First-principles data

extra hydrogen atom in an interstitial position near the boundary between HfO$_2$/SiO$_2$ and the (001) face of Si$_{0.75}$Ge$_{0.25}$ strained to match silicon, 0.6 Å into the Si0.75Ge0.25 from interface 1, the upper (001) face of Si0.75Ge0.25 against SiO2, bonded to 2 Si at charge +1, bonded to 1 Si at charge -1 by HSE06 hybrid DFT (remark: one site in one model; a metastable level; its rebonding leaves an atom further out short of a bond; this method missed its lab check; includes rebonding) => mass-weighted displacement ΔQ between the charge states (0/-1) 8.2 amu^½ Å
zinc-blende InP in F-43m, Cr on In's site, net spin 3 μB at charge 0 and 4 μB at charge -1 by HISS => mass-weighted displacement ΔQ between the charge states (0/-1) 2.45 amu^½ Å, largest displacement of an atom between the charge states (0/-1) 0.13 Å
baddeleyite-type hafnium dioxide, pair made of a carbon atom occupying an oxygen lattice site and a silicon atom occupying a hafnium lattice site, at the O site with 4 Hf neighbors (average distance 2.20 Å), spin moment 0 μB in the 0 charge state and 1 μB in the -1 charge state by r2SCAN meta-GGA (remark: it has rearranged away from the named sites; one charge is never the lowest (negative U)) => mass-weighted displacement ΔQ between the charge states (0/-1) 4.40 amu^½ Å, largest displacement of an atom between the charge states (0/-1) 0.66 Å
beta-gallia in C2/m, no. 12, molybdenum atom occupying a gallium lattice site, 6-fold O-coordinated Ga site, mean distance 2.00 Å, total magnetic moment 0 μB for q = +3 and 1 μB for q = +2, metastable configuration for q = +3 by r2SCAN meta-GGA => mass-weighted displacement ΔQ between the charge states (+3/+2) 2.15 amu^½ Å, largest displacement of an atom between the charge states (+3/+2) 0.11 Å
an O dangling bond (backed by one Al) near the interface of amorphous Al2O3 on monolayer WSe2, 1.0 Å into the amorphous Al2O3 from interface 2 by HSE06+D3(BJ) (remark: one site in one model; one charge is only metastable; a nearby site is lower; a lower state of another sort isn't counted; includes a wider rearrangement of the stack; the defect moves or rebonds away from this site; this method missed its lab check; includes rebonding) => mass-weighted displacement ΔQ between the charge states (0/-1) 6.5 amu^½ Å
cubic Y2O3 in Ia-3, N on O's site, net spin 2 μB at charge +3 and 1 μB at charge +2 by HSE06 hybrid DFT (remark: it has rearranged away from the named sites; one charge is never the lowest (negative U)) => mass-weighted displacement ΔQ between the charge states (+3/+2) 2.51 amu^½ Å, largest displacement of an atom between the charge states (+3/+2) 0.17 Å
cubic gallium(III) phosphide, hafnium atom occupying a gallium lattice site, total magnetic moment 1 μB for q = 0 and 2 μB for q = -1 by HISS => mass-weighted displacement ΔQ between the charge states (0/-1) 0.97 amu^½ Å, largest displacement of an atom between the charge states (0/-1) 0.03 Å
alpha-Al2O3 in R-3c, interstitial Al, net spin 0 μB at charge +3 and 1 μB at charge +2 by r2SCAN meta-GGA (remark: one charge is never the lowest (negative U)) => mass-weighted displacement ΔQ between the charge states (+3/+2) 2.75 amu^½ Å, largest displacement of an atom between the charge states (+3/+2) 0.29 Å
IGZO (InGaZnO$_4$) in P2/m, no. 10, pair made of an aluminum atom occupying a gallium lattice site and a fluorine interstitial, cation-ordered structure, total magnetic moment 3 μB for q = +2 and 2 μB for q = +1 by HSE06 hybrid DFT (remark: the same atoms are lower as another defect) => mass-weighted displacement ΔQ between the charge states (+2/+1) 3.59 amu^½ Å, largest displacement of an atom between the charge states (+2/+1) 0.30 Å
wurtzite zinc(II) oxide, carbon atom occupying an oxygen lattice site, total magnetic moment 2 μB for q = 0 and 1 μB for q = -1 by r2SCAN meta-GGA (remark: one charge would lose its carrier to a band) => mass-weighted displacement ΔQ between the charge states (0/-1) 2.64 amu^½ Å, largest displacement of an atom between the charge states (0/-1) 0.13 Å
wurtzite AlN in P63mc, vacancy of Al next to a vacancy of N, net spin 1 μB at charge +1 and 0 μB at charge 0, in a metastable form at charge 0 by HISS => mass-weighted displacement ΔQ between the charge states (+1/0) 1.25 amu^½ Å, largest displacement of an atom between the charge states (+1/0) 0.12 Å
diamond-cubic germanium, pair made of substitutional aluminum and substitutional sulfur, total magnetic moment 0 μB for q = +1 and 1 μB for q = 0 by DD-r²SCAN (remark: depends on the cell's size) => mass-weighted displacement ΔQ between the charge states (+1/0) 1.28 amu^½ Å, largest displacement of an atom between the charge states (+1/0) 0.06 Å
interstitial H near the interface of HfO2 on Ge(001), 0.5 Å into the Ge from interface 2, the lower (001) face of Ge against HfO2, bonded to 1 O at charge +1, bonded to 1 O at charge -1 by HSE06 hybrid DFT (remark: one site in one model; one charge is only metastable; the H stays a proton, with its electrons on the stack's own atoms; its depth differs with its charge; this method missed its lab check; includes rebonding) => mass-weighted displacement ΔQ between the charge states (+1/-1) 13.6 amu^½ Å
carbon (C) in Fd$\bar{3}$m, no. 227, substitutional iridium, total magnetic moment 1 μB for q = 0 and 0 μB for q = -1 by DD-r²SCAN => mass-weighted displacement ΔQ between the charge states (0/-1) 1.72 amu^½ Å, largest displacement of an atom between the charge states (0/-1) 0.11 Å
4H-SiC in P63mc, As on Si's site next to a vacancy of Si, on the quasi-cubic site of Si and the quasi-cubic site of Si, net spin 2 μB at charge -1 and 1 μB at charge -2 by r2SCAN meta-GGA (remark: the spin is unsure) => mass-weighted displacement ΔQ between the charge states (-1/-2) 0.66 amu^½ Å, largest displacement of an atom between the charge states (-1/-2) 0.06 Å
calcium fluoride (CaF$_2$) in Fm$\bar{3}$m, no. 225, fluorine interstitial, total magnetic moment 0 μB for q = +1 and 1 μB for q = 0 by HISS (remark: the spin is unsure; may be a broken-symmetry spin state) => mass-weighted displacement ΔQ between the charge states (+1/0) 9.35 amu^½ Å, largest displacement of an atom between the charge states (+1/0) 1.61 Å
monoclinic zirconium oxide in P2$_1$/c, no. 14, nitrogen interstitial, spin magnetic moments of 1 and 0 μB in charge states 0 and -1, respectively, metastable in charge state 0 by HSE06 hybrid DFT (remark: one charge is never the lowest (negative U)) => mass-weighted displacement ΔQ between the charge states (0/-1) 3.18 amu^½ Å, largest displacement of an atom between the charge states (0/-1) 0.36 Å
zinc telluride (ZnTe) in F$\bar{4}$3m, no. 216, tin atom occupying a zinc lattice site, total magnetic moment 1 μB for q = +1 and 0 μB for q = 0 by HSE06 hybrid DFT => mass-weighted displacement ΔQ between the charge states (+1/0) 3.57 amu^½ Å, largest displacement of an atom between the charge states (+1/0) 0.14 Å
CuAu-type In$_{0.5}$Ga$_{0.5}$As, antimony atom occupying a gallium lattice site, total magnetic moment 0 μB for q = +2 and 1 μB for q = +1 by DD-r²SCAN => mass-weighted displacement ΔQ between the charge states (+2/+1) 2.58 amu^½ Å, largest displacement of an atom between the charge states (+2/+1) 0.13 Å
oxygen vacancy (V_O) close to the interface of arsenic-terminated GaAs(001) with Al$_2$O$_3$, interface 1 (upper GaAs(001), As-terminated, against Al$_2$O$_3$) + 1.8 Å into a-Al$_2$O$_3$, site with 3 bonded Al by HSE06 hybrid DFT (remark: one site in one model; one charge is only metastable; the glass itself may hold the carrier; this method missed its lab check; includes rebonding) => mass-weighted displacement ΔQ between the charge states (0/-2) 13.8 amu^½ Å
extra O atom at an interstitial site near the amorphous HfO$_2$/amorphous SiO$_2$ interface, within amorphous HfO$_2$, 5.3 Å off interface 1, attached to 2 O in charge state q = +2, to 3 Hf in charge state q = -2 by HSE06 hybrid DFT (remark: one site in one model; a metastable level; the defect moves or rebonds away from this site; not converged with the cell's size; this method missed its lab check; includes rebonding) => mass-weighted displacement ΔQ between the charge states (0/-1) 13.8 amu^½ Å
rutile SnO2 in P42/mnm, Os on Sn's site, net spin 2 μB at charge +2 and 3 μB at charge +1, in a metastable form at charge +2 by DD-r²SCAN => mass-weighted displacement ΔQ between the charge states (+2/+1) 1.62 amu^½ Å, largest displacement of an atom between the charge states (+2/+1) 0.09 Å
rutile (titania), ruthenium atom occupying a titanium lattice site, total magnetic moment 1 μB for q = +3 and 2 μB for q = +2 by r2SCAN meta-GGA (remark: depends on the cell's size) => mass-weighted displacement ΔQ between the charge states (+3/+2) 2.16 amu^½ Å, largest displacement of an atom between the charge states (+3/+2) 0.10 Å
wurtzite GaN in P63mc, In on Ga's site next to interstitial N, net spin 2 μB at charge +1 and 1 μB at charge 0, in a metastable form at charge 0 by r2SCAN meta-GGA (remark: the pair isn't bound at some charges) => mass-weighted displacement ΔQ between the charge states (+1/0) 3.99 amu^½ Å, largest displacement of an atom between the charge states (+1/0) 0.55 Å